Relaxed structures from a DFT study of the asymmetric 12.7° tilt grain boundary about [110], (-6 6 7)/(-7 7 5) in CsCl-type NiAl

They can include metastable forms and reference structures, such as a clean host or a free molecule. Learned potentials proposed many of the starting structures, and made any amorphous part.

A form of the boundary (264 Al and 264 Ni atoms), relaxed in r2SCAN:
528
Lattice="4.05 0 -0.0011 2.025 22.3665 0.0005 0.0221 3.5211 68.9055" pbc="T T T"
Ni 0 0 0
Ni 2.025 3.506 0.194
Al 2.025 12.947 0.159
Ni 4.05 7.017 0.454
Al 4.05 16.462 0.464
Al 2.025 19.967 0.698
Ni 2.025 10.537 0.765
Al 2.025 1.109 0.884
Al 4.05 4.619 1.1
Ni 4.05 14.062 1.089
Al 2.025 8.13 1.382
Ni 2.025 17.574 1.381
Ni 4.05 21.077 1.588
Al 4.05 11.655 1.691
Ni 4.05 2.217 1.774
Ni 2.025 5.73 2.012
Al 2.025 15.177 2.023
Ni 4.051 9.247 2.303
Al 4.051 18.681 2.283
Al 2.026 22.184 2.471
Ni 2.026 12.771 2.618
Al 2.025 3.331 2.665
Al 4.051 6.842 2.932
Ni 4.051 16.293 2.951
Al 2.026 10.361 3.222
Ni 2.026 19.791 3.181
Ni 2.026 0.927 3.35
Ni 4.051 4.437 3.57
Al 4.051 13.893 3.559
Ni 2.026 7.956 3.852
Al 2.026 17.398 3.867
Ni 4.051 11.476 4.142
Al 4.051 20.895 4.064
Al 4.051 2.037 4.236
Al 2.026 5.555 4.487
Ni 2.026 15.011 4.515
Al 4.051 9.068 4.767
Ni 4.051 18.509 4.775
Ni 2.026 22.005 4.942
Ni 2.026 3.146 5.123
Al 2.026 12.603 5.07
Ni 4.051 6.667 5.406
Al 4.051 16.118 5.448
Ni 2.026 10.184 5.675
Al 2.026 19.607 5.666
Al 2.026 0.741 5.815
Al 4.051 4.269 6.03
Ni 4.051 13.718 6.03
Al 2.026 7.782 6.322
Ni 2.026 17.228 6.371
Ni 4.051 20.71 6.55
Al 4.051 11.306 6.591
Ni 4.051 1.853 6.685
Ni 2.026 5.385 6.961
Al 2.026 14.843 7.005
Ni 4.052 8.905 7.233
Al 4.051 18.323 7.28
Al 2.026 21.814 7.415
Ni 2.026 12.419 7.499
Al 2.026 2.976 7.568
Al 4.051 6.501 7.883
Ni 4.051 15.955 7.978
Al 2.026 10.01 8.128
Ni 2.026 19.426 8.17
Ni 2.026 0.555 8.268
Ni 4.051 4.089 8.473
Al 4.051 13.559 8.481
Ni 2.026 7.624 8.8
Al 2.026 17.053 8.903
Ni 4.051 11.125 9.026
Al 4.051 20.525 9.04
Al 4.051 1.677 9.125
Al 2.026 5.224 9.435
Ni 2.026 14.686 9.539
Al 4.051 8.72 9.705
Ni 4.051 18.156 9.813
Al 2.026 12.252 9.913
Ni 2.026 21.642 9.891
Ni 2.026 2.792 9.981
Ni 4.051 6.347 10.375
Al 4.051 15.783 10.527
Ni 2.027 9.827 10.576
Al 2.026 19.248 10.691
Al 4.051 22.75 10.723
Al 4.051 3.954 10.889
Ni 4.052 13.349 10.897
Al 2.026 7.451 11.281
Ni 4.051 1.518 11.54
Al 4.052 10.929 11.467
Ni 2.026 16.891 11.485
Ni 4.051 20.37 11.546
Ni 2.025 5.098 11.957
Al 2.026 14.528 12.058
Ni 4.051 8.55 12.224
Ni 2.027 12.053 12.253
Al 2.026 2.658 12.373
Al 4.05 17.969 12.388
Al 2.026 21.48 12.366
Al 4.051 6.185 12.904
Al 2.026 9.662 13.031
Ni 4.051 3.758 13.234
Ni 2.025 19.104 13.223
Ni 4.051 22.626 13.169
Al 4.051 13.201 13.29
Ni 4.051 15.629 13.257
Ni 2.026 7.338 13.782
Ni 4.051 10.748 13.906
Al 4.051 1.386 13.963
Al 4.05 20.243 14.05
Al 2.025 16.734 14.127
Al 2.025 5.042 14.479
Al 2.026 11.89 14.6
Ni 2.026 14.342 14.639
Ni 2.026 2.554 14.71
Al 4.051 8.335 14.762
Ni 2.026 21.413 14.841
Ni 4.051 17.858 15.004
Al 4.051 3.708 15.545
Ni 2.026 9.589 15.464
Ni 4.052 12.897 15.569
Al 4.05 22.615 15.614
Al 2.025 19.105 15.759
Al 4.051 15.403 15.982
Ni 4.054 6.043 16.118
Al 4.05 10.634 16.329
Ni 4.051 1.46 16.385
Al 2.028 7.414 16.388
Ni 4.051 20.32 16.543
Ni 2.026 16.818 16.749
Al 2.026 2.676 17.075
Al 2.026 12.397 17.068
Ni 4.053 8.494 17.323
Al 2.025 21.581 17.306
Al 4.051 18.075 17.527
Ni 4.05 3.93 17.806
Al 2.025 5.248 17.941
Ni 4.051 13.524 17.853
Ni 2.026 10.094 18.039
Ni 4.05 22.823 18.063
Al 2.025 14.797 18.175
Ni 2.025 19.359 18.277
Ni 4.049 6.435 18.712
Ni 4.05 15.979 18.74
Al 4.051 1.751 18.774
Al 4.051 11.256 18.873
Al 4.051 20.621 19.035
Al 2.025 7.848 19.138
Ni 2.026 3.134 19.404
Al 2.025 17.213 19.423
Ni 2.026 12.575 19.463
Ni 2.025 21.917 19.767
Ni 4.05 9.035 19.88
Al 4.051 4.39 20.071
Ni 4.05 18.436 20.065
Al 4.051 13.837 20.154
Ni 2.026 5.696 20.463
Al 4.051 23.241 20.469
Al 2.026 10.334 20.557
Ni 2.026 15.076 20.718
Al 2.026 19.719 20.803
Ni 4.051 2.19 21.142
Al 4.051 6.914 21.127
Ni 4.051 11.629 21.262
Al 4.051 16.331 21.302
Ni 4.051 21.019 21.493
Ni 2.026 8.167 21.708
Al 2.026 3.475 21.79
Al 2.026 12.889 21.912
Ni 2.026 17.566 21.959
Al 2.026 22.315 22.202
Ni 4.051 4.743 22.439
Al 4.05 9.428 22.372
Ni 4.051 14.172 22.567
Al 4.051 18.84 22.606
Ni 2.026 1.248 22.889
Al 2.026 6.01 22.963
Ni 2.025 10.693 23.044
Al 2.026 15.423 23.174
Ni 2.026 20.113 23.28
Al 4.05 2.528 23.552
Ni 4.05 7.256 23.602
Al 4.051 11.966 23.707
Ni 4.051 16.68 23.8
Al 4.05 21.396 23.963
Ni 2.025 3.819 24.205
Al 2.025 8.524 24.21
Ni 2.026 13.248 24.357
Al 2.026 17.947 24.444
Ni 2.025 22.681 24.647
Al 4.05 5.089 24.831
Ni 4.051 9.777 24.857
Al 4.051 14.51 25.007
Ni 4.051 19.207 25.091
Al 2.025 1.603 25.316
Ni 2.025 6.358 25.435
Al 2.025 11.056 25.511
Ni 2.026 15.777 25.635
Al 2.026 20.487 25.759
Ni 4.05 2.891 25.975
Al 4.05 7.619 26.064
Ni 4.05 12.325 26.16
Al 4.051 17.043 26.274
Ni 4.051 21.769 26.422
Al 2.025 4.167 26.625
Ni 2.026 8.882 26.684
Al 2.026 13.595 26.814
Ni 2.026 18.307 26.916
Al 2.026 23.049 27.096
Ni 4.051 5.443 27.262
Al 4.051 10.147 27.333
Ni 4.051 14.867 27.459
Al 4.051 19.583 27.567
Ni 2.026 1.969 27.754
Al 2.026 6.707 27.888
Ni 2.026 11.412 27.975
Al 2.026 16.133 28.096
Ni 2.026 20.857 28.222
Al 4.051 3.24 28.414
Ni 4.051 7.97 28.522
Al 4.051 12.682 28.623
Ni 4.051 17.402 28.737
Al 4.051 22.133 28.884
Ni 2.026 4.518 29.064
Al 2.026 9.237 29.155
Ni 2.026 13.952 29.271
Al 2.026 18.674 29.381
Ni 2.026 23.408 29.549
Al 4.051 5.788 29.703
Ni 4.051 10.501 29.797
Al 4.051 15.223 29.913
Ni 4.051 19.942 30.032
Al 2.026 2.319 30.203
Ni 2.026 7.057 30.344
Al 2.026 11.772 30.44
Ni 2.026 16.492 30.555
Al 2.026 21.217 30.683
Ni 4.051 3.596 30.859
Al 4.051 8.327 30.978
Ni 4.051 13.042 31.083
Al 4.051 17.762 31.197
Ni 4.051 22.492 31.343
Al 2.026 4.87 31.508
Ni 2.026 9.594 31.618
Al 2.026 14.312 31.728
Ni 2.026 19.032 31.842
Al 2.026 23.77 32
Ni 4.051 6.146 32.152
Al 4.051 10.863 32.258
Ni 4.051 15.583 32.372
Al 4.051 20.305 32.491
Ni 2.026 2.681 32.654
Al 2.026 7.414 32.795
Ni 2.026 12.132 32.901
Al 2.026 16.851 33.013
Ni 2.026 21.58 33.139
Al 4.051 3.955 33.31
Ni 4.051 8.684 33.436
Al 4.051 13.401 33.544
Ni 4.051 18.121 33.654
Al 4.051 22.854 33.798
Ni 2.026 5.23 33.959
Al 2.026 9.952 34.076
Ni 2.026 14.671 34.186
Al 2.026 19.392 34.299
Ni 4.051 1.762 34.452
Al 4.051 6.499 34.606
Ni 4.051 11.22 34.719
Al 4.051 15.939 34.83
Ni 4.051 20.661 34.946
Al 2.026 3.037 35.108
Ni 2.026 7.77 35.251
Al 2.027 12.49 35.361
Ni 2.026 17.206 35.47
Al 2.027 21.936 35.595
Ni 4.051 4.311 35.767
Al 4.052 9.039 35.892
Ni 4.052 13.758 36.004
Al 4.052 18.477 36.11
Ni 4.052 23.209 36.251
Al 2.027 5.586 36.414
Ni 2.027 10.308 36.533
Al 2.027 15.027 36.647
Ni 2.027 19.745 36.754
Al 4.052 2.121 36.906
Ni 4.052 6.859 37.064
Al 4.052 11.579 37.177
Ni 4.052 16.297 37.288
Al 4.052 21.02 37.397
Ni 2.027 3.399 37.563
Al 2.027 8.128 37.708
Ni 2.027 12.849 37.822
Al 2.027 17.564 37.927
Ni 2.027 22.295 38.047
Al 4.052 4.673 38.222
Ni 4.052 9.399 38.35
Al 4.052 14.119 38.466
Ni 4.052 18.834 38.561
Al 4.052 23.572 38.702
Ni 2.027 5.949 38.873
Al 2.027 10.668 38.992
Ni 2.027 15.39 39.108
Al 2.027 20.103 39.202
Ni 4.052 2.483 39.356
Al 4.052 7.217 39.525
Ni 4.052 11.938 39.635
Al 4.052 16.654 39.751
Ni 4.052 21.373 39.842
Al 2.027 3.758 40.021
Ni 2.027 8.489 40.168
Al 2.027 13.209 40.282
Ni 2.027 17.92 40.383
Al 2.027 22.65 40.492
Ni 4.052 5.034 40.684
Al 4.052 9.757 40.809
Ni 4.052 14.479 40.93
Al 4.052 19.183 41.017
Ni 4.052 23.922 41.151
Al 2.027 6.308 41.338
Ni 2.027 11.024 41.447
Al 2.027 15.744 41.573
Ni 2.027 20.448 41.644
Al 4.052 2.842 41.809
Ni 4.052 7.584 41.99
Al 4.052 12.295 42.092
Ni 4.052 17.009 42.222
Al 4.052 21.724 42.28
Ni 2.027 4.121 42.484
Al 2.027 8.848 42.632
Ni 2.027 13.565 42.745
Al 2.027 18.272 42.842
Ni 2.027 23 42.931
Al 4.052 5.404 43.147
Ni 4.052 10.114 43.27
Al 4.052 14.835 43.394
Ni 4.052 19.532 43.471
Al 4.052 24.288 43.589
Ni 2.027 6.684 43.814
Al 2.027 11.38 43.899
Ni 2.027 16.114 44.048
Al 2.027 20.802 44.075
Ni 4.052 3.209 44.258
Al 4.052 7.944 44.462
Ni 4.052 12.643 44.548
Al 4.052 17.367 44.696
Ni 4.052 22.072 44.7
Al 2.027 4.494 44.942
Ni 2.027 9.211 45.106
Al 2.027 13.924 45.198
Ni 2.027 18.635 45.303
Al 2.027 23.363 45.354
Ni 4.052 5.778 45.625
Al 4.052 10.468 45.732
Ni 4.052 15.198 45.862
Al 4.052 19.881 45.942
Ni 4.052 24.643 46.017
Al 2.027 7.051 46.299
Ni 2.027 11.719 46.338
Al 2.027 16.463 46.534
Ni 2.027 21.148 46.466
Al 4.052 3.575 46.704
Ni 4.052 8.325 46.946
Al 4.052 13.001 46.993
Al 4.052 22.416 47.116
Ni 4.052 17.723 47.198
Ni 2.027 4.872 47.412
Al 2.027 9.56 47.603
Ni 2.027 14.262 47.643
Al 2.027 18.977 47.778
Ni 2.027 23.701 47.763
Al 4.052 6.172 48.103
Ni 4.052 10.815 48.188
Al 4.052 15.556 48.348
Al 2.027 2.65 48.437
Ni 4.052 20.194 48.442
Ni 2.027 7.455 48.84
Al 2.027 12.054 48.752
Al 2.027 21.501 48.835
Ni 2.027 16.856 49.025
Ni 4.052 3.974 49.139
Ni 4.052 13.316 49.443
Al 4.052 8.678 49.482
Ni 4.052 22.757 49.501
Al 4.053 18.043 49.767
Al 2.027 5.27 49.871
Al 2.027 14.635 50.032
Al 2.027 24.139 50.131
Ni 2.027 9.912 50.165
Ni 2.028 19.456 50.193
Ni 4.052 6.532 50.628
Al 4.052 11.094 50.73
Ni 2.027 3.068 50.842
Ni 4.052 15.797 50.866
Al 4.052 20.642 50.964
Ni 2.027 12.367 51.053
Ni 2.027 21.961 51.1
Al 2.027 7.816 51.378
Al 4.052 4.31 51.6
Ni 2.025 17.396 51.582
Al 4.051 13.494 51.837
Al 4.052 23.215 51.83
Ni 4.052 9.072 52.156
Ni 2.027 5.57 52.363
Al 4.05 18.477 52.518
Ni 2.027 24.43 52.521
Al 2.027 15.257 52.576
Ni 2.024 19.848 52.787
Al 2.027 10.488 52.923
Al 4.052 6.786 53.147
Al 2.027 3.276 53.291
Ni 2.026 12.994 53.337
Ni 4.052 16.301 53.441
Al 2.027 22.183 53.36
Ni 2.027 8.033 53.902
Ni 4.052 4.477 54.064
Al 2.027 17.556 54.144
Ni 4.052 23.336 54.195
Ni 4.051 11.549 54.267
Al 4.051 14.001 54.305
Al 4.053 20.849 54.427
Al 4.052 9.157 54.778
Al 2.027 5.648 54.855
Al 2.027 24.505 54.942
Ni 2.026 15.143 55
Ni 4.051 18.552 55.123
Ni 2.027 10.262 55.648
Al 2.027 12.69 55.616
Ni 2.027 3.264 55.737
Ni 4.052 6.786 55.683
Ni 2.026 22.133 55.671
Al 4.052 16.229 55.874
Al 2.027 19.706 56.001
Al 4.052 4.411 56.539
Al 2.027 7.922 56.518
Al 4.052 23.233 56.533
Ni 4.05 13.838 56.653
Ni 2.027 17.341 56.681
Al 4.052 11.362 56.847
Ni 4.052 20.793 56.948
Ni 2.027 5.521 57.359
Ni 4.052 9 57.421
Al 2.026 14.961 57.438
Ni 2.027 24.373 57.365
Al 4.052 18.44 57.625
Ni 2.026 12.541 58.008
Al 2.027 21.937 58.017
Al 2.027 3.141 58.183
Al 4.052 6.643 58.214
Ni 4.051 16.064 58.33
Al 2.027 10.108 58.378
Ni 2.027 19.544 58.53
Ni 4.052 23.099 58.925
Ni 4.051 4.249 59.014
Al 4.051 13.639 58.992
Ni 2.027 7.735 59.092
Al 2.026 17.171 59.2
Ni 4.052 11.205 59.367
Al 4.052 20.666 59.471
Al 2.026 24.213 59.78
Al 2.027 5.366 59.866
Ni 2.026 14.765 59.88
Al 4.052 8.838 60.002
Ni 4.052 18.267 60.105
Al 2.027 12.331 60.424
Ni 2.026 21.802 60.433
Ni 4.051 25.336 60.637
Ni 4.052 6.464 60.735
Al 4.051 15.881 60.777
Ni 2.027 9.936 60.928
Al 2.027 19.39 61.022
Al 4.052 22.915 61.337
Ni 4.051 13.472 61.406
Al 4.052 4.077 61.491
Al 2.027 7.568 61.625
Ni 2.026 16.986 61.673
Al 4.052 11.048 61.9
Ni 4.052 20.506 61.944
Ni 2.026 24.038 62.221
Al 2.027 14.585 62.314
Ni 2.026 5.181 62.356
Ni 4.052 8.663 62.534
Al 4.051 18.109 62.583
Ni 2.027 12.173 62.875
Al 2.027 21.622 62.875
Al 4.052 25.149 63.09
Al 4.052 6.284 63.239
Ni 4.052 15.706 63.231
Al 2.027 9.772 63.457
Ni 2.027 19.223 63.5
Al 4.052 13.288 63.836
Ni 4.052 22.745 63.783
Ni 4.052 3.886 63.964
Ni 2.027 7.382 64.131
Al 2.027 16.823 64.139
Ni 4.052 10.879 64.39
Al 4.052 20.336 64.419
Al 2.027 23.853 64.67
Al 2.027 4.996 64.841
Ni 2.027 14.415 64.763
Al 4.052 8.493 65.038
Ni 4.052 17.934 65.053
Al 2.027 11.998 65.346
Ni 2.027 21.454 65.336
Ni 4.052 24.964 65.556
Ni 4.052 6.1 65.725
Al 4.052 15.53 65.683
Ni 2.027 9.598 65.954
Al 2.027 19.049 65.974
Al 4.052 22.56 66.24
Ni 4.052 13.12 66.288
Al 4.052 3.707 66.435
Al 2.027 7.209 66.623
Ni 2.027 16.644 66.603
Al 4.052 10.714 66.882
Ni 4.052 20.161 66.893
Ni 2.027 23.674 67.132
Al 2.027 14.235 67.214
Ni 2.027 4.814 67.318
Ni 4.052 8.316 67.525
Al 4.052 17.761 67.523
Ni 2.027 11.828 67.816
Al 2.027 21.272 67.805
Al 4.053 24.782 68.021
Ni 4.053 15.354 68.141
Al 4.053 5.923 68.207
Al 2.028 9.429 68.442
Ni 2.028 18.874 68.451
Al 4.053 12.943 68.747
Ni 4.053 22.384 68.711
